DFT results

MoW2VSi8 (P4/mmm), substitutional antimony on the silicon site (Sb_Si) (next to 5 Si, 4 V and 1 W), on 1 of 32 sublattice sites by vdW-DF3-opt1 -> energy of substitution 1.7 eV
MgCu2O3 (Pmmn), Al substituting for Mg, 1 in 8 by r²SCAN -> energy of substitution -1.0 eV
Pt4Zr3 (R-3), substitutional palladium on the platinum site (Pd_Pt) (site 1 of 3), on 1 of 16 sublattice sites by HSE (remark: doubtful: it includes the strain energy of another functional's geometry) -> energy of substitution 0.4 eV
Pd3Cu7 (P-1), Ni substituting for Pd (next to 12 Cu), 1 in 9 by PET-OMat-S (machine-learned potential) -> energy of substitution 0.6 eV
Ga6AlSb7 (P1), Zn substituting for Ga (site 5 of 6), 1 in 12 by PET-OMAD-S (machine-learned potential) -> energy of substitution 0.4 eV
MnSrBaO4 (I4mm), substitutional lead on the strontium site (Pb_Sr), on 1 of 4 sublattice sites by r2SCAN+rVV10 (remark: doubtful: it includes the strain energy of another functional's geometry) -> energy of substitution 4.2 eV
ordered PbS0.125Se0.75Te0.125 (Cmmm), substitutional chlorine on the selenium site (Cl_Se) (site 2 of 2), on 1 of 12 sublattice sites by MACE-MPA-0 (machine-learned potential) -> energy of substitution -0.6 eV
beta-Ga2Se3 (Cc), substitutional phosphorus on the gallium site (P_Ga) (site 2 of 2), on 1 of 12 sublattice sites by r2SCAN+rVV10 (remark: doubtful: it includes the strain energy of another functional's geometry) -> energy of substitution 2.7 eV
ZnRhY6 (C2/m), substitutional gallium on the zinc site (Ga_Zn), on 1 of 4 sublattice sites by PET-MAD-S 1.6 (machine-learned potential) -> energy of substitution -0.5 eV
Pt2IrTi (P4/mmm), substitutional gold on the platinum site (Au_Pt), on 1 of 16 sublattice sites by r²SCAN -> energy of substitution 1.1 eV
Ir3RuY2Si4 (P-4m2), substitutional tin on the silicon site (Sn_Si) (site 2 of 3), on 1 of 16 sublattice sites by r²SCAN -> energy of substitution 1.6 eV
alpha-PbO2 (Pbcn), substitutional nickel on the lead site (Ni_Pb), on 1 of 8 sublattice sites by mBEEF (remark: doubtful: it includes the strain energy of another functional's geometry) -> energy of substitution 1.6 eV
TlCaI3, substitutional cadmium on the thallium site (Cd_Tl) in a sheet, on 1 of 6 sublattice sites by HSE -> energy of substitution 1.3 eV
Ti3PbO7 (P21/m), substitutional indium on the titanium site (In_Ti) (site 3 of 3), on 1 of 12 sublattice sites by HSE (remark: doubtful: it includes the strain energy of another functional's geometry) -> energy of substitution 7.1 eV
InNi9Sb2 (P4/mmm), substitutional tin on the indium site (Sn_In), on 1 of 4 sublattice sites by PET-OMat-S (machine-learned potential) -> energy of substitution -0.4 eV
Co2As (P-62m), substitutional phosphorus on the arsenic site (P_As) (site 1 of 2), on 1 of 9 sublattice sites by mBEEF (remark: doubtful: it includes the strain energy of another functional's geometry) -> energy of substitution -1.0 eV
AlCo2YC (Cmcm), substitutional copper on the cobalt site (Cu_Co), on 1 of 12 sublattice sites by BEEF-vdW (remark: doubtful: it includes the strain energy of another functional's geometry) -> energy of substitution 0.7 eV
Ta5Nb3C2N2 (P3m1), Sb substituting for Nb (site 1 of 3), 1 in 12 by SevenNet-0 (machine-learned potential) -> energy of substitution 2.5 eV
β-TaLi3O4, substitutional ruthenium on the tantalum site (Ru_Ta), on 1 of 4 sublattice sites by r2SCAN+D3(BJ)-ATM -> energy of substitution 7.3 eV
BeCdGeO4 (I-4), In substituting for Ge, 1 in 5 by GGA-PBEsol -> energy of substitution 3.7 eV
W2B (I4/mcm), substitutional gallium on the boron site (Ga_B), on 1 of 8 sublattice sites by GGA-PBEsol -> energy of substitution 2.4 eV
InN (F-43m), substitutional phosphorus on the indium site (P_In), on 1 of 16 sublattice sites by r2SCAN+D4 (remark: doubtful) -> energy of substitution 0.2 eV
Zn6BaSi2 (P4/mmm), substitutional silver on the zinc site (Ag_Zn) (12-fold site), on 1 of 24 sublattice sites by MACE-MPA-0 (machine-learned potential) (remark: doubtful: it relaxed to a cell whose proportions differ from the given one's by over 8%) -> energy of substitution -0.3 eV
ZnGePAs (I212121), substitutional tin on the germanium site (Sn_Ge), on 1 of 8 sublattice sites by GGA-PBEsol -> energy of substitution 0.1 eV
Al8AgY2 (Cmmm), substitutional tin on the aluminum site (Sn_Al) (site 2 of 3), on 1 of 24 sublattice sites by MS-PBEl (remark: doubtful: it includes the strain energy of another functional's geometry) -> energy of substitution 0.2 eV
Ga5RuHf (P4/mmm), substitutional titanium on the hafnium site (Ti_Hf), on 1 of 4 sublattice sites by OFR2 (remark: doubtful: it includes the strain energy of another functional's geometry) -> energy of substitution 0.3 eV
ordered Hf0.5Ti0.5Al2 (F-43m), substitutional lead on the aluminum site (Pb_Al), on 1 of 32 sublattice sites by DFT-LDA (remark: doubtful: it includes the strain energy of another functional's geometry) -> energy of substitution 2.3 eV
GaInS3 (P61), substitutional germanium on the gallium site (Ge_Ga), on 1 of 6 sublattice sites by GGA-PBEsol -> energy of substitution 1.9 eV
AlMoW2 (Ama2), substitutional niobium on the molybdenum site (Nb_Mo), on 1 of 8 sublattice sites by BEEF-vdW (remark: doubtful: it includes the strain energy of another functional's geometry) -> energy of substitution -0.1 eV
MoN (P3m1), substitutional tin on the molybdenum site (Sn_Mo), on 1 of 18 sublattice sites by GGA-PBEsol -> energy of substitution 3.5 eV
PtCoGe4 (R-3m), substitutional gallium on the platinum site (Ga_Pt), on 1 of 4 sublattice sites by DFT-LDA (remark: doubtful: it includes the strain energy of another functional's geometry) -> energy of substitution 1.8 eV
Cr2W (Fd-3m), substitutional nickel on the chromium site (Ni_Cr), on 1 of 16 sublattice sites by r²SCAN -> energy of substitution -0.4 eV